potassium strontium manganese bromide KSrMnBr$_{5}$ in C2/c by r²SCAN+U+rVV10 → electron effective mass m* 0.39 m_e
manganese tin telluride MnSn$_{2}$Te$_{4}$ in C2/m by r²SCAN+rVV10 → elastic constant C$_{11}$ 61.2 GPa, elastic constant C$_{12}$ 30.8 GPa, elastic constant C$_{13}$ 28.9 GPa, elastic constant C$_{22}$ 69.9 GPa, elastic constant C$_{23}$ 27.8 GPa, elastic constant C$_{33}$ 50.4 GPa
yttrium rhodium germanide Y$_{2}$RhGe$_{2}$ in C2/m by r2SCAN meta-GGA → occupation n_4d per Y atom 2.0, mean energy of the filled yttrium 4d states measured from the Fermi level -2.42 eV, occupation n_4d per Rh atom 8.4, mean energy of the filled rhodium 4d states measured from the Fermi level -2.61 eV, occupation n_4s per Ge atom 1.3, mean energy of the filled germanium 4s states measured from the Fermi level -8.95 eV
Y$_{2}$Ni$_{2}$Si$_{2}$C in C2/m by r2SCAN meta-GGA → mean ε2 over 800–2500 nm (interband only, no Drude term) 26
Sc-Ni-Cu-Al compound Sc$_{3}$Ni$_{2}$CuAl$_{3}$ in P$\bar{6}$2m by r2SCAN meta-GGA → zz component of the Al electric-field-gradient tensor in its principal axis system 1.43 ×10²¹ V/m², Al quadrupolar asymmetry parameter η$_{Q}$ 0.77, magnitude of C$_{Q}$(Al) 5.08 MHz, highest ν$_{NQR}$(Al) 1.40 MHz
lanthanum actinium nitride LaAc$_{3}$N$_{4}$ in Cmmm by r2SCAN meta-GGA → solar absorptance of an opaque sample 76 %, visible light transmission (VLT) through a 10 nm film 69 %, hyperbolic window width 0.00 eV, mean ε2 over 800–2500 nm (interband only, no Drude term) 4.5
AcIrSbO in P4/nmm by r2SCAN meta-GGA → zz component of the O electric-field-gradient tensor in its principal axis system 0.94 ×10²¹ V/m², O quadrupolar asymmetry parameter η$_{Q}$ 0.00, magnitude of C$_{Q}$(O) 0.584 MHz, highest ν$_{NQR}$(O) 0.175 MHz
Zr-Co-Al compound ZrCoAl in Pnma by r2SCAN meta-GGA → ε″ (interband, 3 eV) 16, ε″ (interband, 5 eV) 7.5